Simulation summary

Crystal, Symmetry, Method, net magnetization [μ_B/atom]
CaBeSi2 (calcium beryllium silicide), #63, r²SCAN+rVV10, 0.00
Na2BaTi2N4 (sodium barium titanium nitride), #142, r2SCAN, 0.00
CaSnO3, R-3, r²SCAN+rVV10, 0.00
Rb-Rh-Bi compound RbRh2Bi2, #139, r²SCAN+rVV10, 0.00